- gaseous TaCl4(OSiMe3), name: tetrachloro(trimethylsiloxo)tantalum: G0W0@ωB97X-D3(BJ)//ωB97X-D3(BJ) (remark: not checked against measurements) binding energy of occupied level 1 (counted from the highest, with levels of like energy grouped) 10.8 eV, binding energy of occupied level 2 (counted from the highest, with levels of like energy grouped) 11.2 eV, binding energy of occupied level 3 (counted from the highest, with levels of like energy grouped) 11.4 eV, binding energy of occupied level 4 (counted from the highest, with levels of like energy grouped) 11.4 eV, binding energy of occupied level 5 (counted from the highest, with levels of like energy grouped) 11.9 eV, binding energy of occupied level 6 (counted from the highest, with levels of like energy grouped) 12.2 eV
- hafnium nitride (Fm-3m), freestanding 1.35-nm-thick (100)-oriented thin film, 6-atomic-layer film with current flowing along [011] at 300 K: PBEsol + non-self-consistent spin-orbit coupling on rescaled r²SCAN geometries (remark: not checked against measurements) ballistic conductance per width 15.6 G₀/nm, ballistic conductance per cross-sectional area 0.895 ×10¹⁵ S/m², ratio to the bulk's ballistic conductance per area 0.781, ratio to the bulk's conductivity (at the same constant relaxation time) 0.729
- IGZO (P2/m), vacant O site, Ga and Zn ordered in rows, charge +1, spin 1/2, on the O site with 3 In and 1 Zn at a mean 2.12 Å, about Cs symmetry, nucleus: Zn with 4 O at 1.92 to 2.15 Å, 3.78 Å from the atom with the most spin: r²SCAN on HSE06 geometries (remark: this charge is never the stable one; the isotropic part lacks core polarization) isotropic ⁶⁷Zn hyperfine coupling a 12.3 MHz, axial ⁶⁷Zn hyperfine coupling b (A∥ = a + 2b) 2.28 MHz
- 4H-SiC (P63mc), vanadium (V, which isn't a vacancy) on Si's site next to interstitial F, 4H polytype, charge -1, spin 1/2, on the hexagonal site of Si, about Cs symmetry, nucleus: C with 3 Si at 1.83 to 1.90 Å and 1 V at 2.03 Å, 2.03 Å from the atom with the most spin, mean of 3 alike: HSE06 (remark: a mean over unlike nuclei or directions) isotropic ¹³C hyperfine coupling a -19.9 MHz, axial ¹³C hyperfine coupling b (A∥ = a + 2b) -1.74 MHz, net spin on the atom (in its Voronoi cell) -0.031 electrons, net s spin on the atom (in its PAW sphere) -0.004 electrons, net p spin on the atom (in its PAW sphere) -0.025 electrons
- β-Si3N4(0001) with 6.0 NH2 and 6.0 NH per nm², band of the wag of NH2 bonded to Si (mixed with the Si-N stretch of NH2 bonded to Hf and Si; one mode per cell) at the reacting site after the step N-H* + N-Hf(NH2)3* → (N)2Hf(NH2)2* + NH3 (earlier: HfCl4 binds at N-H and loses Cl as HCl, then NH3 replaces the grafted group's Cl with NH2, releasing HCl (three times)), 1.5 nm² cell: rev-vdW-DF2 (remark: not checked against measurements; the product may have lower forms) infrared intensity (per cell, field normal to the surface) 6.9 km/mol
- Nb4N3 (I4/mmm), one O atom captured by the N monovacancy, lowest-energy N site, O coordinated to 6 Nb: r2SCAN (remark: not checked against measurements; the lowest interstitial has a host atom off its site, which may take a high barrier to reach; in the undisturbed crystal it would dissolve less, bind to vacancies more strongly and perhaps move faster) binding energy of interstitial O to the vacancy (positive if they attract, without zero-point energy) 1.13 eV, binding energy of interstitial O to the vacancy (positive if they attract, with zero-point energy) 1.13 eV
- uncovered (111) face of palladium, Cl atom (bonded to 3 Pd of the surface) of reacted ClF3 (split into Cl (on Pd) and 3 × F (on Pd)), adsorbed at an areal density of 0.95/nm²: r²SCAN+rVV10 (remark: other products may be lower) shortest bond length Cl-Pd (to the surface) 2.40 Å, longest bond length Cl-Pd (to the surface) 2.43 Å, height above the adsorbate-free surface's top heavy atom 1.8 Å
- V_O + H near the interface of a-SiO2 on a-InGaZnO4 (model 2), in the amorphous InGaZnO4, 3.2 Å away from interface 1: HISS (remark: one site in one model; the defect moves or rebonds away from this site; an unsure charge correction; a lower structure may be missing; the passivant doesn't stay bonded at the defect; includes a wider rearrangement of the stack; not checked against measurements) binding energy (positive if bound) relative to a free H atom (charge +2 before and after) 1.11 eV, binding energy (positive if bound) relative to a free H atom (Fermi level at the VBM of amorphous InGaZnO4) 5.72 eV, binding energy (positive if bound) relative to a free H atom (Fermi level at mid-gap of amorphous InGaZnO4) 3.94 eV
- a-SiO2 with a free-OH surface coverage of 1.4 groups/nm², etch step (*O)Si(OH)3 + H2O(g) → *OH + Si(OH)4(g) (H2O breaking the last Si-O back bond, with a neighbouring group of the surface as the proton's relay; once the site has reacted with 2 H2O), Si center with Si-O distances of 1.62, 1.63, 1.63 and 1.64 Å before reaction, 1.64 Å bond cleaved, 1.45 nm² simulation cell: r²SCAN+rVV10 (remark: one patch of a glass that a learned potential made; one site of one small amorphous model; the surface is metastable, as it has a lower form) highest occupied level of the slab (before the step, relative to vacuum) -8.07 eV, lowest unoccupied level of the slab (before the step, relative to vacuum) -2.15 eV, highest occupied level of the slab (after the step, with any gaseous product gone, relative to vacuum) -7.99 eV, lowest unoccupied level of the slab (after the step, with any gaseous product gone, relative to vacuum) -2.00 eV
- reaction Pt(MeCp)(CH3)3* + O* → Pt(cyclo[C(CH2)CHCHCHCH])(CH3)3* + OH* on Pt(111): harmonic transition-state theory on rev-vdW-DF2 (remark: this method missed its lab check on barriers; an adsorbate's ring lies on the surface, and has nearly left its metal) log10 of the backward rate constant in s⁻¹ (300 °C, per site at unit coverages) -2.4
- reaction of the OH⁻ anion with Ge(SiH3)(OH)2–SiH3 (model compound for SiGe) that cleaves the Ge–Si linkage in water, 1 additional explicit water molecule(s), etchant 1 mol/L, associative pathway: PBE0-D3(BJ)/SMD//B3LYP-D4 (remark: this method missed its lab check; with so few waters the separated reactants lie too high, so the etchant seems too reactive) Gibbs energy of the product complex relative to the separated reactants (25 °C) -21.5 kJ/mol
- HZO (Pc), complex formed by O-site N and Hf-site Ta, polar orthorhombic polymorph, (001) planes occupied alternately by hafnium and zirconium, defect of net charge +2 at the oxygen position 2.04 to 2.13 Å from 2 Hf and 2.17 Å from 1 Zr: r2SCAN Bader charge of O (one atom 3.0 Å from the defect's centre) -1.30 e, Bader charge of Hf (one atom 3.1 Å from the defect's centre) 2.63 e, Bader charge of O (one atom 3.1 Å from the defect's centre) -1.30 e, Bader charge of O (mean over 2 atoms 3.4 Å from the defect's centre) -1.33 e, Bader charge of Zr (one atom 3.4 Å from the defect's centre) 2.67 e, Bader charge of O (one atom 3.5 Å from the defect's centre) -1.33 e
- 1H-WS2 monolayer (free-standing) with two nearest-possible S vacancies on opposite faces, plus one H atom: transition-state theory on HSE06-D3(BJ) on r²SCAN+rVV10 geometries (remark: not checked against measurements; only between two bound sites, not for getting free; leaving the opening costs more; rough, by a factor of ten or more; no tunnelling) log10 of the rate of crossing the barrier through the sheet in s⁻¹ (from where it lands, 25 °C) 2.3, log10 of the rate of crossing the barrier through the sheet in s⁻¹ (from where it lands, 400 °C) 8.3
- amorphous multicomponent oxide with In, Ga and Zn cations in a mole ratio of 1:2:1, In atom (bonded to 6 O; 3.99 Å from the defect) at an O vacancy holding two H (charge +2; as one H on metal and a hydroxyl; the missing O was bonded to 2 In, 1 Ga and 1 Zn; nearest metals Zn at 2.0 Å, In at 2.2 Å, In at 2.3 Å, Ga at 2.5 Å and In at 3.4 Å): r2SCAN (remark: such values missed their lab check, which had only other elements; a learned potential made the glass) quadrupole coupling C_Q of ¹¹⁵In -261 MHz, field-gradient asymmetry η 0.51
- otherwise clean InN(10-10), reaction In(CH3)3(g) + NH2* → NH(In(CH3)2)* + CH4(g) (exchange with a surface group; the two bonds swap partners) at a surface In atom, a neighbouring N bears H, 1.61 nm² cell: transition-state theory on RPBE//r²SCAN+rVV10 (remark: not checked against measurements; other bonds change too; the surface rearranged as it relaxed) log10 of the rate of crossing the barrier in s⁻¹ (from the gas at 1 Torr, per free site, 400 °C) -5.9, log10 of the rate of crossing the barrier in s⁻¹ (from the gas at 1 Torr, per free site, 550 °C) -4.9, log10 of the rate of crossing the barrier in s⁻¹ (from the gas at 1 Torr, per free site, 700 °C) -4.1
- fluorinated monoclinic HfO2(001), with 7.6 bridging F per nm², O atom (in C5HF6O2; bonded to C, and to Hf of the surface; one of 2 alike) of reacted hexafluoroacetylacetone (enol) (split into C5HF6O2 (on Hf) and H (on O)), coverage 0.95 per nm²: r²SCAN on r²SCAN+rVV10 geometries (remark: one of several forms of this termination; the surface is metastable, as it has a lower form; other products may be lower) Bader charge of O (ground state) -1.22 e, Bader charge of O (with the core hole, counting its charge) -0.73 e, adsorbate's gain of Bader electrons with the core hole (which overstates the charge transfer) 0.18, range of the initial-state O 1s shifts over the like atoms (highest less lowest) 0.17 eV
- hafnon (hafnium silicate), complex formed by a Si-on-Hf antisite and a Si-on-Hf antisite, charge +3, spin 3/2, about C1 symmetry, nucleus: Si with 4 O at 1.60 to 1.71 Å, part of the defect, 7.06 Å from the atom with the most spin: r²SCAN on HSE06 geometries net spin on the atom (in its Voronoi cell) 0.000 electrons
- copper (Fm-3m), substitutional Mg-P pair (both on Cu sites), 108-site supercell, pair separation 2.67 Å, lattice-site separation 2.53 Å, 4 common host neighbors: RPBE on rescaled r²SCAN geometries (remark: the same calculation in r2SCAN missed its lab check on indium's pairs in Cu and Ag) binding energy (positive if they attract) 0.064 eV
- SiH2(NHtBu)2 adsorbed on hydroxylated bixbyite In2O3(111), with 3.4 bridging OH per nm², coverage 0.56 per nm², reacted: split into SiC8H21N2 (on O) and H (on O), 1 Si-H bond opened: r²SCAN+rVV10 (remark: not checked against measurements; electrons probably enter the slab's conduction band, so it's sensitive to the cell and method; other products may be lower) reactive adsorption energy from the gas (negative if exothermic) -2.14 eV
- Ta (Im-3m), randomly placed interstitial F atoms, 6.0 per 100 lattice sites: PBEsol typical distance from F to the nearest F 3.77 Å, typical distance from F to the nearest Ta 2.07 Å, typical distance from Ta to the nearest Ta 2.75 Å
- non-polar orthorhombic (Pbcn) HfO2 with N on 1.56% of the anion sites and H on 1.56% of the anion sites, fully relaxed Hf32O62NH supercell: HSE06 on r²SCAN+rVV10 geometries (remark: not checked against measurements) highest filled level relative to the polar Pca21 phase's (aligned at the anions) 0.14 eV, lowest empty level relative to the polar Pca21 phase's (aligned at the anions) 0.15 eV
- Ir(acac)3(ads) → Ir(CH3C(O)CC(CH3)O)(acac)2(ads) + H(ads) on CH3-precovered Ir(111) (3.7 CH3/nm²), 1.61 nm² cell, acac: acetylacetonate: RPBE//rev-vdW-DF2 (remark: any barrier to entering the layer is left out) energy of the transition state relative to the gas-phase reactant 3.74 eV
- amorphous Ga-Zn oxide (Ga:Zn = 1:5), O atom (bonded to 4 Zn; 2.77 Å from the defect) at an O vacancy (charge 0; the missing O was bonded to 4 Zn; nearest metals Zn at 1.6 Å, Zn at 1.7 Å, Zn at 1.9 Å, Zn at 2.4 Å and Zn at 3.1 Å): r2SCAN (remark: such values missed their lab check; a learned potential made the glass) quadrupole coupling C_Q of ¹⁷O -2.69 MHz, field-gradient asymmetry η 0.61
- a single Ti adatom at an A step (with a square microfacet) of Al(111): transition-state theory on PBEsol with r²SCAN+rVV10's prefactor (remark: the same calculation in r2SCAN+rVV10 missed its lab check on barriers; the adatom is metastable, as it's lower once it enters or rearranges the surface) rate per path of descending the step by a hop (25 °C) 2.3e-05 s⁻¹, rate per path of descending the step by a hop (100 °C) 0.068 s⁻¹, rate per path of descending the step by a hop (250 °C) 600 s⁻¹, rate per path of descending the step by a hop (400 °C) 94000 s⁻¹